Crystal  Space group  System  Method  Remark  Result
marcasite-type iron diselenide  -  600 K  r2SCAN  -  κ$_{L}$ 14 W/(m·K); κ$_{L}$ (isotopically pure) 15 W/(m·K); phonon thermal conductivity κ$_{ph}$ in grains of size 100 nm 10 W/(m·K); lattice thermal diffusivity (D$_{lat}$) 5.6 mm²/s; constant-volume heat capacity 2.46 MJ/(m³ K); anharmonic phonon linewidth as a percentage of phonon frequency (weighted by heat capacity) 0.56
tetragonal sodium thiophosphate  #114  -  r2SCAN  signs depend on the cell's orientation  r$_{63}$^ion 0.12 pm/V; r$_{41}$^ion -0.42 pm/V